DFT results

At the r²SCAN ΔSCF on r²SCAN+rVV10 geometries level, a Sb atom (in C6H18ClSb2Si2; bonded to 2 Si and Sb) of the adsorbed product of the step O-SbCl2* + Sb(SiMe3)3 → O-SbCl(Sb(SiMe3)2)* + SiMe3Cl (earlier: SbCl3 binds at O-H and loses Cl as HCl) on α-cristobalite SiO2(101) with 4.9 single silanols per nm² (coverage 0.61 per nm²) (remark: not checked against measurements; the product may have lower forms; less sure, as electrons probably drifted into a level that the hole pulls down) shows a core-level Sb 3d5/2 binding-energy shift (relative to Sb bonded to 3 Si in gaseous Sb(SiMe3)3) of 0.29 eV and a final-state (screening) part of the Sb 3d5/2 shift (relative to Sb bonded to 3 Si in gaseous Sb(SiMe3)3) of -0.75 eV.